Computed values

- Ti2AlN in P63/mmc, one O atom captured by the N monovacancy, O adjacent to 6 Ti: PBEsol on rescaled r²SCAN geometries (remark: not checked against measurements) vacancy trapping energy of interstitial oxygen neglecting zero-point energy (positive when trapping is favorable) 2.55 eV, energy released when the vacancy captures an interstitial O atom (positive if exothermic, with r²SCAN zero-point correction) 2.55 eV